DFT results

Within PBEsol+SOC, a (0 0 1)-oriented surface of TiHoGe [P4/nmm, tetragonal] (7.6 Å thick film) is found to have a specific surface energy of 0.7 J m-2.

Within r2SCAN, the (110) surface of WRhPt [I4mm] (3.9 Å film) is found to have a specific surface energy of 2.7 J m-2.

Within LDA, the (100) surface of Al5P3As2 [C2] (17.6 Å film) (remark: doubtful: it includes the strain energy of another functional's geometry) is found to have a specific surface energy of 1.6 J m-2.

Within HSE06, a (1 0 0)-oriented surface of CdPb<sub>2</sub>SSe<sub>2</sub> [Imm2, orthorhombic] (10.3 Å thick film) (remark: doubtful: it includes the strain energy of another functional's geometry) is found to have a specific surface energy of 0.5 J m-2.